Simulation summary

With DFT (r2SCAN), we obtain for N guest atoms at the symmetric (11-22)[1-100] tilt boundary of hcp Ru (interstitially segregated, 1.06 solute atoms per square nanometre) a shortest N-Ru distance of 1.90 Å, a Bader charge of the N solute of -1.07 e and an expansion normal to the boundary, relative to the clean one of 0.05 Å.